## Pb2Sn2SeTe3 (C2/m), (010) surface, 11.1 Å film
DFT-PBEsol results
ionization energy: 4.2 eV

## intermetallic VSn2, (0001)-oriented film, about 7 Å thick, with Pb for the outermost Sn
WC results
largest spin moment on one atom: 2.868 μB